r2SCAN predicts that Eu2Nb2O7 in Fd-3m has a cell volume per atom of 13.5 A^3/atom.